DFT results

| Formula | Space group | System | Method | Remark | Substitution energy E_sub [eV] |
|---|---|---|---|---|---|
| Zn5Sr2Ge3 | Cmm2 | aluminum at the zinc position (next to 1 Ge and 4 Zn), site fraction 1/15 | TM | doubtful: it includes the strain energy of another functional's geometry | -0.03 |
| Sn3NiPd2La3 | P31m | gallium at the tin position, site fraction 1/9 | HSE06 | - | 0.33 |